{"formula": "Hf2TaSe6", "sg": "P-3m1", "case": "Cl substituting for Se (site 2 of 3), 1 in 24", "xc": "rev-vdW-DF2", "unit-cell parameter a [Å]": 3.659, "c [Å]": 18.57, "average distance from the dopant site to its 3 nearest neighbors [Å]": 2.767, "change in cell volume per atom [%]": 0.806}
{"formula": "monoclinic InGa5N6 (indium gallium nitride)", "sg": "Cm", "case": "point defect C_N (site 1 of 6), 1 of 18 replaced", "xc": "GGA-PBE", "unit-cell parameter a [Å]": 12.17, "cell length b [Å]": 3.255, "c [Å]": 7.850, "average distance from the dopant site to its 4 nearest neighbors [Å]": 2.058, "change in cell volume per atom [%]": 0.534}
{"formula": "tetragonal CuBiSeO", "sg": "P4/nmm", "case": "point defect Sb_Se, 1 of 8 replaced", "xc": "GGA-PBEsol", "unit-cell parameter a [Å]": 3.901, "c [Å]": 9.065, "average distance from the dopant site to its 4 nearest neighbors [Å]": 2.582, "change in cell volume per atom [%]": 2.143}
{"formula": "rhombohedral GeSb2Se2Te2", "sg": "R3m", "xc": "rev-vdW-DF2", "unit-cell parameter a [Å]": 4.147, "c [Å]": 40.12}
{"formula": "tetragonal CuCr2S4 (copper chromium sulfide)", "sg": "I4_1/amd", "case": "point defect Zn_Cu, 1 of 4 replaced", "xc": "GGA-PBE", "unit-cell parameter a [Å]": 6.998, "c [Å]": 9.890, "average distance from the dopant site to its 4 nearest neighbors [Å]": 2.327, "change in cell volume per atom [%]": 1.431}
{"formula": "trigonal InGe29Si6", "sg": "P31m", "xc": "r²SCAN", "unit-cell parameter a [Å]": 6.878, "c [Å]": 19.80}
{"formula": "trigonal TiCoNiSi6 (titanium cobalt nickel silicide)", "sg": "P3m1", "case": "point defect Fe_Co, 1 of 4 replaced", "xc": "GGA-PBE", "unit-cell parameter a [Å]": 3.689, "c [Å]": 10.89, "average distance from the dopant site to its 8 nearest neighbors [Å]": 2.303, "change in cell volume per atom [%]": 0.119}
{"formula": "WMoS2Te2", "sg": "P3m1", "xc": "rev-vdW-DF2", "unit-cell parameter a [Å]": 3.346, "c [Å]": 26.41}
{"formula": "wurtzite GaN", "sg": "P63mc", "case": "P substituting for N, 1 in 18", "xc": "GGA-PBEsol", "unit-cell parameter a [Å]": 3.216, "c [Å]": 5.248, "average distance from the dopant site to its 4 nearest neighbors [Å]": 2.207, "change in cell volume per atom [%]": 3.457}
{"formula": "rutile RuO2", "xc": "r²SCAN", "unit-cell parameter a [Å]": 4.483, "c [Å]": 3.113, "ρ_calc [g/cc]": 7.064, "mean NN distance [Å]": 1.936, "shortest nearest-neighbor distance [Å]": 1.936, "experimental value": "a = 4.51, c = 3.11 Å (tetragonal), density 6.97 g/cm³ (rutile)"}
{"formula": "orthorhombic La3ScO6 (lanthanum scandium oxide)", "sg": "Amm2", "case": "point defect F_O (next to 5 La, 2 O and 1 Sc), 8.33% F substitution", "xc": "r²SCAN", "unit-cell parameter a [Å]": 3.903, "cell length b [Å]": 9.532, "c [Å]": 8.537, "average distance from the dopant site to its 8 nearest neighbors [Å]": 2.714, "change in cell volume per atom [%]": 1.202}
{"formula": "monoclinic GeSi2N4", "sg": "Pm", "case": "point defect Ce_Si (site 3 of 4), 1 of 8 replaced", "xc": "GGA-PBE", "unit-cell parameter a [Å]": 7.911, "cell length b [Å]": 3.057, "c [Å]": 8.084, "average distance from the dopant site to its 4 nearest neighbors [Å]": 2.125, "change in cell volume per atom [%]": 6.780}